Calculated properties

* H at an interstitial site near the interface between the MoS₂ monolayer and its amorphous SiO₂ overlayer, depth of 5.1 Å in amorphous SiO₂ from interface 2, 1 O neighbor(s) in charge state +1, 1 Si neighbor(s) in charge state -1: r²SCAN+rVV10 (remark: one site in one model; its depth differs with its charge; the same calculation in HSE06 missed its lab check) effective correlation energy U_eff at charge state 0 -1.01 eV
* Al vacancy near the pseudomorphic Al₀.₂₅Ga₀.₇₅N/GaN(0001) interface, 4.2 Å deep on the Al₀.₂₅Ga₀.₇₅N side of interface 1 with Ga-polar (0001) GaN, 4 N neighbours: DFT-r2SCAN (remark: one site in one model; the same calculation in HSE06 missed its lab check) effective correlation energy U_eff at charge state -1 0.38 eV, effective correlation energy U_eff at charge state -2 0.30 eV
* silicon substituted for carbon near the interface of SiO₂ with the (11̄00) face of 4H-SiC, 4-fold Si-coordinated site in 4H-SiC, 0.7 Å away from interface 1: DFT-HSE06 (remark: one site in one model; includes a wider rearrangement of the stack; a charge may be bound only by the small cell; this method missed its lab check) effective correlation energy U_eff at charge state +1 0.05 eV
* P vacancy (V_P) near the heterojunction of pseudomorphic In₀.₅Ga₀.₅As with InP(001), 2.3 Å inside the InP layer from interface no. 1, 4-fold In coordination: DFT-HSE06 (remark: one site in one model; this method missed its lab check) effective correlation energy U_eff at charge state +2 -0.47 eV, effective correlation energy U_eff at charge state +1 1.14 eV, effective correlation energy U_eff at charge state 0 -0.16 eV
* interstitial H near the HfO₂/Ge(001) interface, 0.2 Å into the amorphous HfO2 from interface 1, the upper (001) face of Ge against HfO2, bonded to 1 O at charge +1, bonded to 1 O at charge -1: DFT-HSE06 (remark: one site in one model; includes a wider rearrangement of the stack; the H stays a proton, with its electrons on the stack's own atoms; not converged with the cell's size; this method missed its lab check) effective correlation energy U_eff at charge state 0 -0.56 eV
* silicon vacancy close to the Si(001)/Al₂O₃ interface, in Si, 4.6 Å from interface 1 (upper Si(001) face in contact with Al₂O₃), site coordinated by 4 Si: TASK (remark: one site in one model; a nearby site is lower; a lower state of another sort isn't counted; includes a wider rearrangement of the stack; not converged with the cell's size; the same calculation in HSE06 missed its lab check) effective correlation energy U_eff at charge state +1 0.02 eV, effective correlation energy U_eff at charge state 0 1.23 eV
* H_i near the a-Al₂O₃/a-SiO₂ interface, depth of 3.6 Å in amorphous SiO₂ from interface 1, 1 O neighbor(s) in charge state +1, 1 Si neighbor(s) in charge state -1: TASK (remark: one site in one model; its depth differs with its charge; the same calculation in HSE06 missed its lab check) effective correlation energy U_eff at charge state 0 -2.50 eV
* interstitial O near the interface of amorphous Al2O3 on amorphous InGa3Zn2O8, 0.2 Å into the amorphous InGa3Zn2O8 from interface 1, bonded to 1 O at charge +2, bonded to 2 Ga + 2 Zn at charge -2: HISS (remark: one site in one model; includes a wider rearrangement of the stack; the defect moves or rebonds away from this site; its depth differs with its charge; the same calculation in HSE06 missed its lab check) effective correlation energy U_eff at charge state 0 0.75 eV
* O-site N in amorphous Ga-Zn mixed oxide ([Ga]:[Zn] = 2:1), in place of an O atom that had two Ga neighbors at 1.80 and 1.84 Å and one Zn neighbor at 2.13 Å: HSE06 (relaxed in HSE06) (remark: a learned potential made the glass; not checked against measurements, and a related check on crystals missed; one site in one model; includes a lasting rearrangement of the glass) effective Hubbard correlation energy U of the defect 0.03 eV
* N replacing O near the interface of an amorphous SiO₂ layer on amorphous InGaZnO₄, site with 1 In, 1 Si and 1 Zn neighbors in amorphous SiO₂, 0.3 Å away from interface 1: HISS (remark: one site in one model; a nearby site is lower; a lower state of another sort isn't counted; includes a wider rearrangement of the stack; not converged with the cell's size; an unsure charge correction; its depth differs with its charge; the same calculation in HSE06 missed its lab check) effective correlation energy U_eff at charge state +4 -0.74 eV, effective correlation energy U_eff at charge state +3 0.80 eV
* interstitial oxygen in amorphous indium gallium zinc oxide (In:Ga:Zn = 1:4:1), at a site where it rests at charge 0 as a peroxide ion, with O bonded to Ga at 2.06 Å, In at 2.26 Å, Zn at 2.29 Å, and O bonded to Ga at 1.97 Å, In at 2.17 Å: DFT-r2SCAN (remark: a learned potential made the glass; not checked against measurements, and a related check on crystals missed; a single hole may be bound too weakly; one site in one model) effective Hubbard correlation energy U of the defect -0.94 eV
* interstitial oxygen in amorphous indium gallium zinc oxide (In:Ga:Zn = 5:1:6), site that relaxes to a peroxide ion in charge state 0, with one O bonded to two Zn at 1.97 and 1.99 Å and the second O to two In at 2.15 and 2.24 Å: HSE06 (relaxed in HSE06) (remark: a learned potential made the glass; not checked against measurements, and a related check on crystals missed; one site in one model; includes a lasting rearrangement of the glass; a lower form of another sort isn't counted) effective Hubbard correlation energy U of the defect -1.27 eV
* interstitial F near the interface of amorphous HfO2 on amorphous InGa3Zn2O8, 5.4 Å into the amorphous InGa3Zn2O8 from interface 1, bonded to 1 Ga at charge +1, bonded to 2 Zn at charge -1: TASK (remark: one site in one model; includes a wider rearrangement of the stack; involves a charge at which the stack's own anions bond to each other; the defect moves or rebonds away from this site; the same calculation in HSE06 missed its lab check) effective correlation energy U_eff at charge state 0 -1.89 eV
* O vacancy near the interface of the (001) face of monoclinic ZrO₂ on amorphous SiO₂, z = 3.5 Å into a-SiO₂ (z = 0 at interface 2), bonding neighbors: 2 Si: HISS (remark: one site in one model; a nearby site is lower; a lower state of another sort isn't counted; includes a wider rearrangement of the stack; the same calculation in HSE06 missed its lab check) effective correlation energy U_eff at charge state +1 -1.98 eV
* interstitial O near the interface of Al2O3 on Al0.25Ga0.75N(0001), 4.8 Å into the Al0.25Ga0.75N from interface 1, the Ga face, (0001), of Al0.25Ga0.75N against Al2O3, bonded to 2 Al + 2 Ga at charge +2, bonded to 3 Al at charge -2: TASK (remark: one site in one model; includes a wider rearrangement of the stack; the defect moves or rebonds away from this site; the same calculation in HSE06 missed its lab check) effective correlation energy U_eff at charge state +1 -0.40 eV, effective correlation energy U_eff at charge state 0 2.36 eV, effective correlation energy U_eff at charge state -1 -0.77 eV
* Hf on Si's site near the interface of monoclinic HfO2(001) on amorphous SiO2, z = 1.6 Å into a-SiO₂ (z = 0 at interface 2), bonding neighbors: 4 O: TASK (remark: one site in one model; includes a wider rearrangement of the stack; its depth differs with its charge; the same calculation in HSE06 missed its lab check) effective correlation energy U_eff at charge state 0 5.88 eV